{"formula": "TiNbWN3", "sg": "P-6, No. 174", "case": "point defect V_W^×, supercell of 36 atoms", "xc": "DFT (PBEsol)", "remark": "doubtful: the average over energy may be far from the value at the Fermi level itself, and can even change the other way", "density of states within about 0.4 eV of the Fermi level [states/eV per atom]": 0.205}
{"formula": "Ba2CaAu", "sg": "P4/mmm", "xc": "r2SCAN-L", "density of states within about 0.4 eV of the Fermi level [states/eV per atom]": 1.050}
{"formula": "MoReS3Te", "sg": "Pm", "xc": "hybrid DFT (HSE06)", "density of states within about 0.4 eV of the Fermi level [states/eV per atom]": 0.312}
{"formula": "Ca5Cu2Cd", "sg": "I4/mcm, No. 140", "case": "point defect V_Cd^×, supercell of 32 atoms", "xc": "DFT (r2SCAN)", "density of states within about 0.4 eV of the Fermi level [states/eV per atom]": 0.688}
{"formula": "MgCrFe2B4", "sg": "Pmmm", "xc": "DFT (r2SCAN)", "density of states within about 0.4 eV of the Fermi level [states/eV per atom]": 0.328, "spin polarisation near the Fermi level [%]": -18.60, "largest spin moment on one atom [μB]": 1.723}
{"formula": "ZrTiTe4", "sg": "P2/m, No. 10", "case": "point defect V_Te^× (next to 2 Ti and 1 Zr), supercell of 24 atoms", "xc": "r2SCAN+D3(BJ)", "density of states within about 0.4 eV of the Fermi level [states/eV per atom]": 0.466}
{"formula": "Ti2InN MAX phase", "case": "point defect Ca_In, substitution level 1/8", "xc": "DFT (r2SCAN)", "density of states within about 0.4 eV of the Fermi level [states/eV per atom]": 0.549}
{"formula": "La2AsSe", "sg": "R-3m", "case": "neutral La interstitial, 28-atom cell", "xc": "DFT (PBEsol)", "density of states within about 0.4 eV of the Fermi level [states/eV per atom]": 0.507}